{"formula": "Ru(10-10) surface carrying 8.7 adsorbed sulfur atoms per nm², with no termination before adsorption", "case": "0.92 nm² cell", "xc": "r²SCAN+rVV10", "remark": "r2SCAN+rVV10's magnetism here may be an artefact", "no. of broken back bonds (whole cell)": 0}
{"formula": "Ag(111) surface carrying 27.8 adsorbed hydrogen atoms per nm², with no termination before adsorption", "case": "0.86 nm² cell", "xc": "r²SCAN+rVV10", "remark": "a rebuilt layer, which a real surface needn't reach", "no. of broken back bonds (whole cell)": 36}